compound & system & functional & average length of the stretching bonds [Å] \\
\hline
α-cristobalite SiO2(101) with 4.9 single silanols per nm² & band of the O-H stretch of weakly hydrogen-bonded OH bonded to Si (the higher in wavenumber of 2 such; 2 modes per cell) at the reacting site before the step O-SiMe3* + WF6 → O-WF5* + SiMe3F (earlier: SiMe3(NMe2) binds at O-H and loses NMe2 as HNMe2), 1.6 nm² cell & GGA-PBEsol & 0.980 \\